Task: estimate the PET-OMat-S (machine-learned potential) result for CoPt₂Al₄ [R3̄m, rhombohedral].
Answer: volume per atom 14.9 Å3/atom